DFT results

compound & case & functional & remark & Ru 3d5/2 core-level binding energy relative to EF (calibrated against one experimental peak) [eV] & Ru 3d5/2 binding energy shift relative to the substrate peak [eV] \\
\hline
O-precovered Ru(0001) (0.25 ML, hcp sites, 2×2) & surface Ru atom (bonded to H and 9 Ru, and to Si of the adsorbate; 1.1 Å below the adsorbate-free surface's top heavy atom) beside reacted SiH2(NMe2)2 (split into C4H12N2Si (on O and Ru) and 2 × H (on Ru)), θ = 0.99 nm⁻² & RPBE ΔSCF on r2SCAN+rVV10 geometries & its lab check passed, but had no case like this; other products may be lower & 279.72 & -0.28 \\